First-principles data

Ge in Fd-3m, ordered alloy with Ga on 1 of 16 Ge sites, neutral Ge15Ga cell of symmetry F-43m, in shear on (111) along [11-2], other stresses relaxed
functional: r²SCAN
d(Ge–Ga) of the most stretched bond at shear strain γ = 0%: 2.431 Å
d(Ge–Ga) of the most stretched bond at shear strain γ = 1.4%: 2.432 Å
d(Ge–Ga) of the most stretched bond at shear strain γ = 3.5%: 2.436 Å
d(Ge–Ga) of the most stretched bond at shear strain γ = 7%: 2.441 Å
d(Ge–Ga) of the most stretched bond at shear strain γ = 10.5%: 2.450 Å
d(Ge–Ga) of the most stretched bond at shear strain γ = 14%: 2.459 Å